Task: estimate the PBEsol result for KNaCdSnS4 (space group I-4, No. 82).
Answer: lowest optical phonon at the zone centre (negative if imaginary) 68.99 cm⁻¹, mean electronic relative permittivity 4.833 and long-wavelength refractive index (mean over directions) 2.198

Task: estimate the evGW0@r²SCAN result for CuPt-ordered GaAlAs2 (space group R3m) (+1.5% biaxial strain in the (0001) plane, other dimensions held).
Answer: calculated smallest direct gap 1.664 eV

Q: What does HSE06 give for Ru3Sb2 (space group P-3m1, No. 164)?
A: The formation energy is 0.0 eV per atom.

Q: What does r2SCAN give for RuMo2Al (space group Ama2)?
A: The density of states within about 0.2 eV of the Fermi level is 0.701 states/eV per atom.

Task: estimate the HSE06 result for AuCu4In (space group P3m1, No. 156).
Answer: volume 15 Å³ per atom

Q: What does rVV10 give for germanium(IV) oxide (space group Ibam, No. 72) (under 6 GPa) (remark: doubtful: it relaxed to a cell whose proportions differ from the given one's by over 8%)?
A: The lowest optical phonon at the zone centre (negative if imaginary) is 131.7 cm⁻¹.

Q: What does r2SCAN give for ordered InAl0.5Ga0.5Se3 (space group P1, No. 1) (under 8 GPa)?
A: The lattice constant a is 6.531 Å, the lattice constant b is 6.564 Å, the lattice constant c is 6.575 Å, the density is 5.713 g/cm³, the mean distance to the nearest neighbour is 2.368 Å and the shortest distance from Al to its first shell of neighbours is 2.285 Å.

Q: What does MACE-MPA-0 (machine-learned potential) give for Zr3ScAu4 (space group I4mm, No. 107)?
A: The volume is 20 Å³ per atom.

Q: What does LDA give for CoPdP (space group P4/nmm, No. 129)?
A: The density of states within about 0.2 eV of the Fermi level is 0.234 states/eV per atom.

Task: estimate the PBEsol result for ordered Ba0.5Sr0.5FeO3 (space group Fm-3m, No. 225).
Answer: bulk modulus 164 GPa

Task: estimate the mBEEF result for MgZrAuAg (space group F-43m, No. 216).
Answer: volume 18 Å³ per atom

Task: estimate the LDA result for Ca4GeP (space group P4/mmm, No. 123).
Answer: formation energy -0.8 eV per atom